At the HSE06 hybrid DFT level, the lithium calcium gallium nitride LiCaGaN2 in P2_1/c, monoclinic shows a calculated band gap of 3.50 eV.

At the HSE06 hybrid DFT level, the sodium lanthanum plutonium sulfide Na3La2PuS6 in C2/m, monoclinic shows a calculated band gap of 2.53 eV.

According to HSE06 hybrid DFT, SrMg30NiO32 in P4/mmm has a calculated band gap of 5.56 eV.

At the r2SCAN meta-GGA level, the zirconium platinum antimonide Zr5PtSb3 in P6_3/mcm, hexagonal shows a calculated band gap of 0.00 eV.